[r²SCAN ΔSCF] wurtzite GaN in P63mc, In on Ga's site next to interstitial H, charge -1, atom: N with 3 Ga at 1.89 to 1.95 Å and 1 In at 2.14 Å, 2.1 Å from the defect (remark: such values missed their lab check): core-level N 1s binding-energy shift (relative to the perfect crystal) = -1.01 eV, initial-state part of the N 1s shift (relative to the perfect crystal) = -0.96 eV, final-state (screening) part of the N 1s shift (relative to the perfect crystal) = -0.05 eV
[r²SCAN ΔSCF on HSE06 geometries] pseudomorphic Al0.25Ga0.75N on GaN(0001), N atom (bonded to 4 Ga at 1.94 to 1.97 Å; 5.1 Å from the defect's centre; 1.0 Å into the Al0.25Ga0.75N from the interface at the Ga face (0001) of GaN) at an N vacancy (charge +1; 6.1 Å into the Al0.25Ga0.75N from the interface at the Ga face (0001) of GaN) in a stack (remark: atoms' shifts narrowly missed their lab check; one small model of the interface; the alloy is an ordered stand-in; includes this model's interface dipole): core-level N 1s binding-energy shift (relative to the mean line inside the GaN without the defect) = 0.35 eV